According to HSE06, ordered Na₂AlScTe₂.₅Se₁.₅ (Cm) has a hole conductivity effective mass (directional harmonic mean) of 0.373 m_0 and a ΔE_mix vs. P2/m Na₂AlScTe₄ and P2/m Na₂AlScSe₄ of 20.51 meV per atom.
At the SG4 level, FrRb₂Br₃ (P3̄m1) shows a hole conductivity effective mass (directional harmonic mean) of 1.723 m_0.
At the MS-PBEl level, Ga₂SiSe (I4̄2d) shows a hole conductivity effective mass (directional harmonic mean) of 0.195 m_0.
According to PBEsol, ordered Mg₀.₈Zn₀.₂S₀.₂Te₀.₂Se₀.₆ (P1) has a hole conductivity effective mass (directional harmonic mean) of 0.531 m_0, a median optical transition energy of 5.544 eV and a ΔE_mix vs. P1 Mg₄ZnSSe₄ and P1 Mg₄ZnSTe₄ of 13.61 meV per atom.
According to PBEsol, Tl2MnBr4Cl2 (I4/mmm) (remark: doubtful) has a hole conductivity effective mass (directional harmonic mean) of 0.938 m_0.
According to PBEsol, BaSn₅Te₆ (C2/m) (remark: doubtful) has a hole conductivity effective mass (directional harmonic mean) of 0.105 m_0.
At the PBEsol level, Mg2HgZn2Se5 (R3m) shows a hole conductivity effective mass (directional harmonic mean) of 0.240 m_0.
At the r²SCAN+D3(BJ) level, Bi₆Se₄S₂Te₃ (P1̄) shows a hole conductivity effective mass (directional harmonic mean) of 0.442 m_0.
According to r²SCAN+D3(BJ), Ga8Se3S5 (Cm) has a hole conductivity effective mass (directional harmonic mean) of 0.408 m_0 and a ΔE_mix vs. P6̄m2 GaSe and P6̄m2 GaS of 6.253 meV per atom.
According to r²SCAN+D3(BJ), ScSb3Se4TeS (Pm) has a hole conductivity effective mass (directional harmonic mean) of 0.225 m_0 and a ΔE_mix vs. Pm ScSb₃Se₄Te₂ and Pm ScSb₃Se₄S₂ of 0.664 meV per atom.
According to PBEsol, Fr₃KBrCl₃ (Amm2) (remark: doubtful) has a hole conductivity effective mass (directional harmonic mean) of 1.351 m_0.
According to HLE16, Cs2Rb2Ag2PAs (Pm) has a hole conductivity effective mass (directional harmonic mean) of 3.025 m_0.
At the rev-vdW-DF2 level, a 2D slab of SnZnSSe (R3m) (3 monolayers) shows a hole conductivity effective mass (directional harmonic mean) of 1.709 m_0.
At the PBEsol level, ordered Cd₀.₈Zn₀.₂S (Imm2) shows a hole conductivity effective mass (directional harmonic mean) of 0.313 m_0, a shear modulus (VRH average) of 19.92 GPa, a VRH-averaged elastic modulus E of 54.17 GPa, a Hill-averaged Poisson ratio of 0.360 and a polycrystalline P-wave velocity of 4.372 km s⁻¹.
According to PBEsol, Sr₄SbBr₅ (C2/m) has a hole conductivity effective mass (directional harmonic mean) of 0.523 m_0, a shear modulus (VRH average) of 8.67 GPa, a VRH-averaged elastic modulus E of 21.60 GPa, a Hill-averaged Poisson ratio of 0.246 and a polycrystalline P-wave velocity of 2.569 km s⁻¹.
At the r2SCAN level, ordered Cd₀.₂Hg₀.₄Zn₀.₄Te (C2) shows a hole conductivity effective mass (directional harmonic mean) of 0.158 m_0.
According to MS0, Li₃Ba₂NbN₄ (C2/c) has a hole conductivity effective mass (directional harmonic mean) of 1.808 m_0.
According to mBJ, CsRbInBiI6 (F-43m) has a hole conductivity effective mass (directional harmonic mean) of 0.066 m_0.
At the r²SCAN+rVV10 level, ordered Ba₀.₅Sr₀.₅NiO₃ (P6̄m2) (remark: doubtful) shows a hole conductivity effective mass (directional harmonic mean) of 2.284 m_0.
At the PBEsol level, Ta₂VO₆ (C2/m) (remark: doubtful: the gap is so narrow that the bands may be inverted) shows a hole conductivity effective mass (directional harmonic mean) of 4.956 m_0.
According to BEEF-vdW, a 2D slab of tritin tetroxide (P2₁/c) (1L nanosheet) has a hole conductivity effective mass (directional harmonic mean) of 1.924 m_0.
At the r2SCAN level, Ca₃SnSe₄ (Pm3̄m) (remark: doubtful: the gap is so narrow that the bands may be inverted) shows a hole conductivity effective mass (directional harmonic mean) of 0.030 m_0.
According to rev-vdW-DF2, Al2S2Te (C2/m) has a hole conductivity effective mass (directional harmonic mean) of 0.358 m_0, a shear modulus (VRH average) of 16.82 GPa, a VRH-averaged elastic modulus E of 42.49 GPa, a highest Γ-point phonon frequency of the simulation cell of 460.4 cm-1 and a Hill-averaged Poisson ratio of 0.263.
According to mBJ, ilmenite-type CuVO3 (R-3) (remark: doubtful) has a hole conductivity effective mass (directional harmonic mean) of 3.703 m_0.
At the HSE06 level, RbLi₂AsCl₆ (R3̄) shows a hole conductivity effective mass (directional harmonic mean) of 4.406 m_0.
According to TPSS, a 2D slab of indium sulfide (Cm) (3 monolayers) has a hole conductivity effective mass (directional harmonic mean) of 0.810 m_0.
At the HSE06+D3 level, As2OSeS (C2/m) shows a hole conductivity effective mass (directional harmonic mean) of 0.595 m_0.
According to r2SCAN, ordered Ba₁.₅Ca₀.₅PdO₃ (C2) (remark: doubtful) has a hole conductivity effective mass (directional harmonic mean) of 2.095 m_0.
According to OFR2, wolframite-type gallium niobate (remark: doubtful) has a hole conductivity effective mass (directional harmonic mean) of 2.117 m_0.
At the HSE06 level, ZnAlGaSeTe3 (P1) shows a hole conductivity effective mass (directional harmonic mean) of 0.315 m_0 and a ΔE_mix vs. P1 ZnAl₂SeTe₃ and P1 ZnGa₂SeTe₃ of 0.772 meV per atom.
At the AM05 level, Cu3VSe3S (R3m) shows a hole conductivity effective mass (directional harmonic mean) of 0.562 m_0 and a ΔE_mix vs. P4̄3m Cu₃VSe₄ and P4̄3m Cu₃VS₄ of -1.9 meV per atom.
According to BLYP, ordered TlAl₀.₅Ga₀.₅Se₂ (I4̄2m) has a hole conductivity effective mass (directional harmonic mean) of 0.828 m_0 and a highest Γ-point phonon frequency of the simulation cell of 339.7 cm-1.